Crystal & Space group & Method & Theoretical minimum direct energy gap [eV] \\
\hline
Rb$_2$TlInCl$_6$ & Fm-3m, no. 225 & HSE06 & 3.90 \\
LiMgTiRuO$_6$ & R3, no. 146 & r²SCAN & 1.32 \\
manganese disulfide (MnS$_2$) & R-3m, no. 166 & r2SCAN+rVV10 & 0.79 \\
BeAl$_2$S$_4$ & I-4, no. 82 & HSE06 & 3.92 \\